Computed values

Within DFT-r2SCAN, N_i at the 90° C-core Shockley partial in the basal plane of SiC (silicon carbide) (space group P6_3mc) (4H polytype, Burgers vector 1/3⟨1-100⟩, line along ⟨11-20⟩, glide plane (0001), core structure: glide set, with the double-period reconstruction, one defect per 12.3 Å of line) is found to have a distance from N to its nearest atom (in the bulk, charge 0) of 1.38 Å, a Löwdin charge of N (in the bulk, charge 0) of -0.73 e, a Hirshfeld moment of N (in the bulk, charge 0) of 0.10 μB and a relaxation volume (in the bulk, charge 0) of 11.5 Å³.